First-principles data

## BaAgBiTe3 (P21/m)
r²SCAN results
remark: doubtful
hole effective mass (harmonic mean over directions): 0.679 m₀

## RbLi2AsCl6 (R-3)
GGA-PBEsol results
remark: doubtful
hole effective mass (harmonic mean over directions): 3.547 m₀